First-principles data

When U3HfN4 (uranium hafnium nitride) (I4/mmm, No. 139) is calculated with r2SCAN meta-GGA, the formation energy is -1.57 eV/atom.
When LiCo2O3 (lithium cobalt oxide) (C2/m, No. 12) is calculated with r²SCAN+U, the formation energy is -1.50 eV/atom.
We ran r2SCAN meta-GGA on Sc3Co4Ge4 (scandium cobalt germanide) (Immm, No. 71) and found that its formation energy is -0.58 eV/atom.
We ran r2SCAN meta-GGA on GdScSb (gadolinium scandium antimonide) (P4/nmm, No. 129) and found that its formation energy is -0.99 eV/atom.
When CrKP2Se7 (C2, No. 5) is calculated with r2SCAN meta-GGA, the formation energy is -0.53 eV/atom.
We ran r²SCAN+D4 on SiCl3F (Pnma, No. 62) and found that its formation energy is -1.95 eV/atom.
We ran r²SCAN+rVV10 on UBi2 (P4/nmm) and found that its formation energy is -0.27 eV/atom. When it is measured, the formation enthalpy is -102 kJ/mol, or -0.354 eV/atom (298 K).
We ran r²SCAN+U on K2Mn3V2O8(OH)2 (C2/m) and found that its formation energy is -2.14 eV/atom.
When Cs3V2Cl9 (cesium vanadium chloride) (P63/mmc, No. 194) is calculated with r²SCAN+U, the formation energy is -1.92 eV/atom.
We ran r2SCAN meta-GGA on HfMn3Rh4 intermetallic (P4/mmm, No. 123) and found that its formation energy is -0.66 eV/atom.
We ran r2SCAN meta-GGA on AlLaSiH (I41md, No. 109) and found that its formation energy is -0.57 eV/atom.
When KMnGe (potassium manganese germanide) (P4/nmm, No. 129) is calculated with r2SCAN meta-GGA, the formation energy is -0.19 eV/atom.
When Li4Fe3O8 (P1) is calculated with r²SCAN+U, the formation energy is -1.71 eV/atom.
We ran r2SCAN meta-GGA on MgMo2O7 (magnesium molybdenum oxide) (P42/m, No. 84) and found that its formation energy is -2.20 eV/atom.
We ran r²SCAN+rVV10 on BiSr3O3I3 (P21/m, No. 11) and found that its formation energy is -2.24 eV/atom.
We ran r2SCAN meta-GGA on NaBiO2 (sodium bismuth oxide) (P21/c, No. 14) and found that its formation energy is -1.41 eV/atom.